clean cation-polar (A) GaAs(111)-2×2 surface, neutral Sb atom on As's site, in-plane supercell area 1.66 nm² by r²SCAN+rVV10 => mean length of the Sb atom's bonds to the host (in the second atomic layer (a fourfold site)) 2.65 Å, mean length of the Sb atom's bonds to the host (in the second atomic layer (a threefold site)) 2.62 Å, mean length of the Sb atom's bonds to the host (in the fourth atomic layer) 2.61 Å, mean length of the Sb atom's bonds to the host (in the sixth atomic layer) 2.58 Å